First-principles data

As measured, MnSeO4 (Cmcm) has a density of 4.175 g/cm³ (α, NiSO4 type, X-ray density). According to r2SCAN+U+rVV10, MnSeO4 (Cmcm) has a density ρ of 4.23 g/cc and an energy relative to the most stable decomposition products of 71 meV atom⁻¹.
At the HSE06 level, Ag1 Al1 Br4 (P-42c) shows a calculated minimum vertical gap between the valence and conduction bands of 4.56 eV.
At the r2SCAN+rVV10 level, Ag2 As1 Cs1 (P4/nmm) shows a density ρ of 5.74 g/cc and an atomisation energy per atom of 2.84 eV per atom.
At the r2SCAN level, Ca1 O4 Sc2 (Fd-3m) (no spin) shows a calculated E_g of 4.3 eV.
According to r2SCAN, Ba3 Sb1 (I4/mmm) has a net magnetization of 0.1 μB/atom.
According to r2SCAN+rVV10, Al2 As1 O6 Tl1 (C2/m) has a net magnetization of 0.0 μB/atom.
According to r2SCAN, K1 O8 Ta1 V2 (P-3m1) (no spin) has an average volume per atom of 16 Å^3/atom.
At the r2SCAN+U level, Mn3GeO5 (C222) shows an E_f of -1.9 eV per atom.
According to r2SCAN, Ni1 Se2 Zr1 (P3m1) has an E_f of -1.1 eV per atom.
At the r2SCAN+D4 level, Br5 Rh2 Te1 (C2/m) shows a density ρ of 5.90 g/cc and an energy relative to the most stable decomposition products of 5 meV atom⁻¹.
According to r2SCAN, Nb4O5 (Cmmm) has a bulk modulus B_0 of 229 GPa.
At the r2SCAN+U level, Fe1 Li3 O4 (P2/c) shows an average volume per atom of 8 Å^3/atom.